Crystal, Space group, Case, Theory, V/N [Å³/atom]
BiSbSeTe2, "Cm, No. 8", "ε_[100] = -0.8%, uniaxial", PET-MAD-S 1.6+D3(BJ) (machine-learned potential), 31.9